HSE06 on r2SCAN geometries run on amorphous InGaZnO4 cooled from the melt at 3 K/ps, In atom (neighbours O at 2.05, 2.06, 2.13, 2.18 and 2.30 Å; nearest metal Zn at 3.12 Å; 4.36 Å from the defect) at interstitial H (charge 0; as H on metal; nearest metals Zn at 1.8 Å, Zn at 1.9 Å, Ga at 2.5 Å, Zn at 2.8 Å and Ga at 3.2 Å) (remark: a learned potential made the glass; the structure isn't a minimum in HSE06; this method's Ga and In couplings were 30 to 70% too small in two measured radicals; the isotropic part lacks core polarization; this form is never the stable one in HSE06) finished: isotropic ¹¹⁵In HFCC = -70.1 MHz, principal value of A(¹¹⁵In) with the smallest magnitude = -64.4 MHz, principal value of A(¹¹⁵In) with the second-largest magnitude = -72.5 MHz, principal hyperfine parameter Aii of ¹¹⁵In (largest in magnitude) = -73.3 MHz